Computed values

Calculations on a neutral missing Te atom (V_Te) (site 1 of 3) in Sb₂STe₂ [No. 2] (30-atom cell, chemical potentials of the pure elements) with PET-OMat-S+D3(BJ) (machine-learned potential) yield a formation enthalpy of 1.3 eV.
Calculations on a neutral Se vacancy (site 2 of 4) in Sn2PtS2Se4 [P3m1] (36-atom cell, from the pure elements) with r2SCAN+rVV10 yield a formation enthalpy of 1.6 eV.
With PET-OMat-S (machine-learned potential), we obtain for neutral Te on the Se site (Te_Se) (next to 4 Zn) in Hg₂Zn₅Se₂Te₅ [No. 1] (28-atom cell, chemical potentials of the pure elements) a formation enthalpy of 0.3 eV.
With rev-vdW-DF2, we obtain for a neutral missing Zn atom (V_Zn) (site 4 of 4) in ordered Mg₀.₁₂₅Zn₀.₈₇₅O [No. 5] (32-atom cell, chemical potentials of the pure elements) (remark: doubtful: it includes the strain energy of another functional's geometry) a formation enthalpy of 5.8 eV.